DFT results

- TlAgTcBr6 (space group P312): DFT-HSE06 theoretical Eg 1.8 eV
- tetragonal Cl8Cs3Pa (space group I-42m): DFT-HSE06 theoretical Eg 3.1 eV
- CsF·2H2O (space group Pmc21): DFT-HSE06 theoretical Eg 7.1 eV
- orthorhombic Cs2CuO4Pd (space group Amm2): DFT-HSE06 theoretical Eg 1.6 eV
- tetragonal AlCdGaS4 (space group I-4): DFT-HSE06 theoretical Eg 3.7 eV
- tetragonal Ge2Ni2Zr (space group I4/mmm): DFT-HSE06 theoretical Eg 0.0 eV
- tetragonal Pt2Sn2Sr (space group P4/nmm): DFT-r2SCAN theoretical Eg 0.0 eV
- monoclinic DyErO2Te (space group P21/m): DFT-HSE06 (remark: 4f levels left out) theoretical Eg 2.6 eV